crystal  space group  case  method  remark  result
Sr<sub>5</sub>Sn<sub>2</sub>Bi  I4/mcm, #140  -  r2SCAN  -  formation energy per atom -0.88 eV per atom
KAgIBr<sub>6</sub>  P1, #1  -  r2SCAN+rVV10 shifted to the HSE06 gap  -  direct absorption coefficient at 589 nm 6.2 per μm
chalcopyrite copper iron disulfide  -  -  r2SCAN with spin–orbit coupling  -  magnetocrystalline anisotropy K 0.20 MJ/m³; MCA energy 0.089 meV per magnetic atom
BaGdO<sub>3</sub>  Imma, #74  -  r2SCAN  -  spin wave stiffness parameter D<sub>sw</sub> 245 meV Å²; exchange stiffness constant 7.1 pJ/m
amorphous Si4O5N2  -  C on N's site, mean over sites  HSE06  this method missed its lab check in oxides; a learned potential made the glass; HSE06 spreads holes too much in silica; only 3 of 6 sites gave a value; often inside a band  vertical transition level (0 → +1) relative to the valence band maximum -0.65 eV; vertical trap depth below the conduction band edge for q = 0 → +1 6.22 eV
BiSbTe<sub>2</sub>S  R3m, #160  -  r2SCAN with spin–orbit coupling  The undoped crystal's own electrons and holes change the coefficient by 10 μV/K or more up to 10¹⁸ per cm³ at 300 K, up to 10¹⁹ at 600 K and up to 10²⁰ at 900 K, and the second set's often at heavier doping and lower temperature too. Those values hang on the gap, and on giving electrons and holes the same relaxation time. r2SCAN usually makes a gap too narrow. HSE06 gives these bands a gap of 0.05 eV  intrinsic a-axis thermopower at 900 K -44 uV/K
manganese mononitride  F-43m, #216  -  r2SCAN with spin–orbit coupling  -  orbital magnetic moment of manganese with spins along [1 −1 1] -0.012 Bohr magnetons; orbital magnetic moment of nitrogen with spins along [1 −1 1] -0.005 Bohr magnetons; orbital magnetic moment of manganese with spins along [110] -0.005 Bohr magnetons
TiVAl  P6<sub>3</sub>/mmc, #194  -  r2SCAN  -  total magnon bandwidth W<sub>mag</sub> 569 meV
amorphous La2O3  -  interstitial Ni, mean over sites  HSE06  this method missed its lab check; a learned potential made the glass; only 1 of 5 sites gave a value  vertical transition level (+4 → +3) relative to the valence band maximum 3.57 eV; vertical trap depth below the conduction band edge for q = +4 → +3 1.05 eV
Ba<sub>4</sub>AgI<sub>5</sub>  Immm, #71  -  r2SCAN+rVV10  -  mean atomic volume 46.5 A^3/atom
NaLi3U2S6  C2/m  -  r2SCAN  -  magnetic polarization J 0.19 T
3R-molybdenum sulfoselenide  -  point defect Se<sub>Mo</sub>  HSE06  -  (-/0) thermodynamic transition level above the valence band edge 0.52 eV; (-/0) thermodynamic transition level below the conduction band edge 0.85 eV; (2-/-) thermodynamic transition level above the valence band edge 1.19 eV; (2-/-) thermodynamic transition level below the conduction band edge 0.19 eV
Sc<sub>2</sub>Co<sub>7</sub>  C2/m, #12  -  r2SCAN with spin–orbit coupling  -  magnetocrystalline anisotropy K 0.97 MJ/m³; MCA energy 0.10 meV per magnetic atom; anisotropy field 2.3 T; hardness parameter κ 1.06; theoretical (BH)_max 217 kJ/m³
BaAlSiH  P3m1, #156  -  r2SCAN  -  polaron-renormalized electron effective mass 0.46 m_e; hole effective mass including the polaron correction 0.89 m_e
sodium yttrium diphosphate  P2<sub>1</sub>, #4  for T = 300 K  r2SCAN  -  % of heat-carrying phonon scattering from 4ph processes 10; coherence contribution to lattice thermal conductivity in percent 33
vertical BiBrTe/ZrNBr heterostructure of monolayers  -  -  HSE06 with a spin-orbit shift  -  calculated band gap E<sub>g</sub> of ZrNBr 2.579 eV; calculated band gap E<sub>g</sub> of BiBrTe 1.226 eV
LiNd2IrO6  P21/c  -  r2SCAN  -  V<sub>zz</sub> at the Ir nucleus 24.3 ×10²¹ V/m²; quadrupole asymmetry parameter for iridium 0.20
Ag<sub>4</sub>CuF<sub>7</sub>  P-1, #2  -  r2SCAN+U  -  occupation n_4d per Ag atom 9.8; mean energy of the filled silver 4d states measured from the valence band edge -1.49 eV; occupation n_3d per Cu atom 9.1; mean energy of the filled copper 3d states measured from the valence band edge -3.54 eV; occupation n_2p per F atom 5.7; mean energy of the filled fluorine 2p states measured from the valence band edge -3.82 eV
K3Mg2VF9  P-3m1  -  r2SCAN with spin–orbit coupling  -  magnetocrystalline anisotropy K -0.0089 MJ/m³; MCA energy -0.011 meV per magnetic atom
Rh<sub>7</sub>Ir<sub>2</sub>  P-31m, #162  -  r2SCAN  -  V<sub>zz</sub> at the Ir nucleus 1.51 ×10²¹ V/m²; quadrupole asymmetry parameter for iridium 0.00; Ir NQCC (absolute value) 29.7 MHz; highest Ir NQR frequency 14.9 MHz
SbAsTeSe<sub>2</sub>  R3m, #160  point defect Sn<sub>Sb</sub>  HSE06  -  (-/+) thermodynamic transition level above the valence band edge 0.16 eV; (-/+) thermodynamic transition level below the conduction band edge 0.33 eV
Np6PuN12  R-3  -  r2SCAN  -  ⟨V<sub>Bader</sub>⟩(Np) 15.8 Å³; ⟨V<sub>Bader</sub>⟩(Pu) 15.4 Å³; ⟨V<sub>Bader</sub>⟩(N) 12.6 Å³
KBa<sub>2</sub>Os<sub>3</sub>O<sub>12</sub>  R-3m, #166  189Os Mössbauer effect  r2SCAN  -  Os Mössbauer quadrupole coupling constant e²qQ -11.76 mm/s; V<sub>zz</sub> at the Os nucleus -16.5 ×10²¹ V/m²; quadrupole asymmetry parameter for osmium 0.10
CrSnSe3  R-3  -  r2SCAN with spin–orbit coupling  -  MCA energy -0.097 meV per magnetic atom
Ca3Tm2UN6  C2/m  -  r2SCAN  4f levels left out  formation energy per atom including spin-orbit coupling -1.749 eV per atom
CoPt5  Cmmm  -  r2SCAN  -  CIE L* 87; color coordinate a* 1; b* 1; CIELAB chroma 1
LaFe<sub>2</sub>Al<sub>5</sub>  Immm, #71  -  r2SCAN with spin–orbit coupling  -  La orbital moment for magnetization along the a axis -0.006 Bohr magnetons; Fe orbital moment for magnetization along the a axis 0.059 Bohr magnetons; orbital moment per Fe atom (M ∥ c) 0.053 Bohr magnetons
SrZnPu<sub>2</sub>N<sub>4</sub>  Cmcm, #63  -  r2SCAN  -  occupation n_2p per N atom 4.1; mean energy of the filled nitrogen 2p states measured from the valence band edge -2.80 eV
Ba<sub>2</sub>NbO<sub>4</sub>  P2<sub>1</sub>/c, #14  -  HSE06  -  calculated E<sub>g</sub> 1.35 eV
SrCrCoP2  I-4m2  -  r2SCAN with spin–orbit coupling  -  orbital moment per Co atom (M ∥ c) 0.037 Bohr magnetons; orbital moment per P atom (M ∥ c) 0.001 Bohr magnetons; Co orbital moment for magnetization along the a axis 0.035 Bohr magnetons; P orbital moment for magnetization along the a axis 0.002 Bohr magnetons
cubic Sc2O3  Ia-3  interstitial Al, in the growth that favours it most  r2SCAN with HSE06 band edges  -  formation energy (E<sub>F</sub> = E<sub>g</sub>/2) 0.23 eV
CaLaIrCu  Amm2  193Ir Mössbauer spectrum  r2SCAN  -  QS(Ir) -4.98 mm/s; V<sub>zz</sub> at the Ir nucleus -32.3 ×10²¹ V/m²; quadrupole asymmetry parameter for iridium 0.03